1. alpha-Ga₂O₃ in R3̄c, Ag replacing Ga (Ag_Ga): DFT-r2SCAN d_NN(Ag–O) at q = +2 2.01 angstrom, off-centre displacement of the Ag atom at charge +2 0.16 angstrom, d_NN(Ag–O) at q = +1 2.02 angstrom, off-centre displacement of the Ag atom at charge +1 0.09 angstrom, d_NN(Ag–O) at q = 0 2.09 angstrom, off-centre displacement of the Ag atom at charge 0 0.02 angstrom
2. ZnInGaO4 in R3m, Ag on Zn's site: DFT-r2SCAN d_NN(Ag–O) at q = +1 2.00 angstrom, off-centre displacement of the Ag atom at charge +1 0.15 angstrom, d_NN(Ag–O) at q = 0 2.08 angstrom, off-centre displacement of the Ag atom at charge 0 0.08 angstrom, d_NN(Ag–O) at q = -1 2.16 angstrom, off-centre displacement of the Ag atom at charge -1 0.30 angstrom